Compound, Space group, Case, Theory, Specific surface energy [J/m²]
Ni4B3 (11-1) surface, C2/c, treated as non-magnetic, r2SCAN meta-GGA, 2.1